Calculated properties

## (111) face of silicon whose topmost atoms each carry a single hydrogen atom, F atom (bonded to Si of the surface; one of 2 alike) of reacted F2 (split into 2 × F (on Si)), coverage 0.87 per nm²
PBEsol ΔSCF on r²SCAN+rVV10 geometries results
remark: not checked against measurements; other products may be lower
ΔBE(F 1s) vs. F bonded to F in F2(g): -6.66 eV

## the gas-phase dissociation SiHFI⁺ → SiHI + F⁺
ωB97M-V//ωB97X-D3(BJ) results
remark: not checked against measurements
E_diss at 0 K: 14.70 eV

## hafnium oxide (HfO2) (P21/c), baddeleyite structure, axes a < b < c, β = 100°, in biaxial tension in (100), equal strains in the plane, free along its normal
RPBE results
average in-plane true stress at 3.2% biaxial strain: 8.08 GPa
average in-plane true stress at 4% biaxial strain: -7.61 GPa

## zinc-blende boron arsenide, point defect Sb_As, neutral
PBEsol results
isotropic on-site force constant of Sb: 20.1 eV/Å²

## krypton–gold neutral-atom pair in isolation, lowest electronic state found, relative to the separate atoms
scalar-relativistic Hartree-Fock results
remark: not checked against measurements
interaction energy at a separation of 2.4 Å: 1.235 eV
interaction energy at a separation of 2.6 Å: 0.742 eV
interaction energy at a separation of 2.8 Å: 0.460 eV
interaction energy at a separation of 3 Å: 0.289 eV

## amorphous SiO2 surface with an OH density of 4.1 nm⁻², bis(ethylcyclopentadienyl)ruthenium adsorbed on a full inhibitor layer of trimethoxy(propyl)silane (bound by Si(nPr)(OMe)3 + H* → SiC5H13O2* + CH4O; 2.8 per nm²), 1.45 nm² cell
transition-state theory on r²SCAN+rVV10 results
remark: not checked against measurements; one patch of a glass that a learned potential made; the slab has a lower form; with estimated vibrations
Arrhenius activation energy Ea,des for desorption of the intact molecule, T = 250 °C: 0.55 eV
log₁₀ of the Arrhenius prefactor for desorption of the intact molecule, in s⁻¹, at 250 °C: 18.2
log10 of the rate constant for non-dissociative desorption in s⁻¹ at 150 °C: 11.7
log10 of the rate constant for non-dissociative desorption in s⁻¹ at 250 °C: 13.0

## zincite (zinc oxide), point defect Er_Zn
HSE06 results
remark: a further charge may be stable; this method missed its lab check
most positive stable charge state: 1 e
lowest stable charge state: 0.00 e

## O at the coincidence interface of Cu(111) with two sheets of graphene, one solute atom per 0.66 nm², matched at 12:13 surface cells, rotated by 16.1°, graphene strained by -1.5% and -1.5%
rev-vdW-DF2 results
remark: not checked against measurements; an idealized interface, with no sites tried inside the graphene
E_seg at the most stable segregation site, relative to an interstitial site in bulk Cu (negative if bound): -1.58 eV